First-principles data

We ran r²SCAN ΔSCF on r²SCAN+rVV10 geometries on a surface Al atom (bonded to 5 O, and to F of the adsorbate; 3.3 Å below the adsorbate-free surface's top heavy atom) beside reacted ClF3 (split into ClFO (with O from the slab, with no bond to the surface) and 2 × F (on Al)) on amorphous Al2O3 with 7.2 OH per nm² (coverage 0.90 per nm²) (remark: its lab check passed, but had no case like this; one small patch, and a learned potential made the glass; the surface is metastable, as it has a lower form; its calibration, in a metal, may not carry over; other products may be lower) and found that its Al 2p3/2 XPS peak position on a binding-energy scale zeroed at the adsorbate-free surface's vacuum level and calibrated with one measured line is 79.16 eV.